Simulation summary

amorphous In-Ga-Zn oxide (In:Ga:Zn = 3:1:2), In atom (bonded to 6 O; 3.22 Å from the defect) at an O vacancy holding one H (charge -1; as H on metal; the missing O was bonded to 3 In and 1 Zn; nearest metals In at 1.7 Å, In at 2.1 Å, In at 2.5 Å, In at 2.7 Å and Zn at 3.7 Å) by HSE06 on r2SCAN geometries (remark: such values missed their lab check, which had only other elements; a learned potential made the glass; it may ionize in a larger cell; metals trap two of the electrons, and in HSE06 such forms are almost never as stable as charge +1) → ¹¹⁵In NMR quadrupolar coupling parameter C_Q 182 MHz
amorphous Ga-Zn mixed oxide with a molar Ga-to-Zn ratio of 5:1, O atom (bonded to 3 Ga; 2.98 Å from the defect) at interstitial H (charge -1; as a hydroxyl; nearest metals Ga at 2.3 Å, Zn at 2.4 Å, Ga at 2.5 Å, Ga at 2.6 Å and Ga at 2.7 Å) by DFT-r2SCAN (remark: not checked against measurements; a learned potential made the glass; metals trap two of the electrons, and in HSE06 such forms are almost never as stable as charge +1; includes a lasting rearrangement of the glass; without the cell's charged background, about 0.2 eV higher per unit of positive charge; with the core hole its sign may differ) → initial-state oxygen 1s core-electron binding energy minus its mean value in the film without defects -0.06 eV, initial-state O 1s core-level binding energy shift relative to the same atom in the defect-free structure -0.39 eV
aqueous cleavage of the Si-O bond of Si(OSi(OH)3)2F-OSi(OH)3 (a cluster model of SiO2) by acid hydrolysis with H3O⁺, 3 additional explicit H₂O, etchant at 1 mol L⁻¹, associative reaction path by LC-ωPBE-D3(BJ)/SMD//B3LYP-D4 (remark: this method missed its lab check; probably too high, as the hydronium must stay beside the bond) → Gibbs free energy of activation ΔG‡ at 25 °C for the greatest climb from the reactants or any previously reached minimum 92.1 kJ mol⁻¹, log10 of the Eyring rate constant per bond (s⁻¹) at 25 °C and 1 M etchant -3.3
aqueous conversion of [Fe(C6H4O2)(H2O)4] (octahedral, quintet, ligand bound by 2 phenolic O) to [Fe(C6H4O2)(H2O)3] (trigonal bipyramidal, quintet, ligand bound by 2 phenolic O), balanced by liquid water; ligand, in any protonation state: catecholate by r2SCAN-D4/SMD//B3LYP-D4 with no outer waters (remark: not checked against measurements) → standard ΔG at 25 °C 6.0 kJ mol⁻¹